N at a vacancy of Ni near Ni on Al's site in Ni2Al3 (P-3m1) (replacing one 1a Al atom) was studied in r2SCAN, where its distance from the N defect atom to the nearest Ni site of the perfect lattice equals 1.12 Å.